First-principles data

vdW-DF-cx run on KNa2VO4 in I-42m, (100) surface, 14.3 Å film finished: ionization potential = 5.82 eV
GGA-PBEsol run on rhombohedral strontium zincate in R-3m, (11-20) surface plane, 7.6 Å slab finished: ionization potential = 4.69 eV
HSE12s run on orthorhombic ZnCu2GeS2Se2 in Pmn21, (010) surface plane, 13.2 Å slab finished: ionization potential = 5.81 eV
r²SCAN run on orthorhombic vanadium(IV) oxide in Cmcm, (110) surface plane, 4.7 Å slab finished: ionization potential = 6.21 eV
HSE12 run on ThCs2I6, (111)-oriented film, thickness t ≈ 14 Å (ordered-cell indices) finished: ionization potential = 6.69 eV
optB88-vdW run on AsS2 in C2, sheet, 2 layers (remark: doubtful: the cells may differ in a second way, such as a distortion that only some of them made, so their differences needn't come from the stated change) finished: ionization potential = 5.77 eV
HSE run on aluminium selenide, (110)-oriented film, ~7 Å thick, outermost Se replaced by S finished: ionization potential = 7.11 eV
r²SCAN run on trigonal MoSnPtS6 in P312, atomically thin sheet, 3-layer slab (remark: doubtful: the cells may differ in a second way, such as a distortion that only some of them made, so their differences needn't come from the stated change) finished: ionization potential = 5.90 eV
HLE17 run on BaZrN2 in P4/nmm, (100) surface, 10.3 Å film finished: ionization potential = 3.53 eV
HSE run on InGa2Te3, neutral Te vacancy (site 6 of 6) in a sheet, 36-atom cell finished: ionization potential = 5.47 eV
HISS+SOC run on tetragonal SnCs2Cl3Br in I4mm, (100) surface plane, 5.5 Å slab finished: ionization potential = 5.65 eV
BLYP run on MgBe2P2 in P-3m1, (11-20) surface, 5.4 Å film finished: ionization potential = 4.74 eV
HSE run on GaSF, neutral Ga vacancy in a sheet, 48-atom cell (remark: doubtful) finished: ionization potential = 7.60 eV
r2SCAN+D3(BJ)-ATM run on Hf3S4SeTe in Cm, sheet, 2 layers finished: ionization potential = 5.38 eV
GGA-PBEsol run on BaScAuS3 in Cmcm, (110) surface, 3.8 Å film finished: ionization potential = 4.96 eV
HISS run on rhombohedral ordered Cd0.25Hg0.75Te in R3m, (11-20) surface plane, 11.5 Å slab finished: ionization potential = 5.61 eV
MS0 run on cubic Li2NaSb in Fm-3m, (110) surface plane, 16.7 Å slab finished: ionization potential = 3.80 eV
GGA-PBEsol run on monoclinic Ti2HfMg3N6 in C2/m, (010) surface plane, 9.2 Å slab finished: ionization potential = 4.42 eV
HSE run on SrBiO2Br in P21/m, (110) surface, 10.8 Å film finished: ionization potential = 6.64 eV
HISS+SOC run on monoclinic CuSe2Cl in P21/c, atomically thin sheet, 5-layer slab finished: ionization potential = 6.81 eV
sX-LDA run on ordered Cd0.5Hg0.5S, (100)-oriented film, thickness ≈ 10 Å, indexed as {110} in the underlying cubic cell, Se substituted for the outermost S finished: ionization potential = 6.17 eV
BEEF-vdW run on monoclinic Al6P5Sb in C2, (100) surface plane, 11.8 Å slab finished: ionization potential = 5.57 eV
r²SCAN run on tetragonal CdNa2GeO4 in I-4, (100) surface plane, 5.1 Å slab finished: ionization potential = 5.22 eV
r²SCAN run on monoclinic ordered HfS0.5Se1.5 in P2/m, atomically thin sheet, 2-layer slab finished: ionization potential = 5.95 eV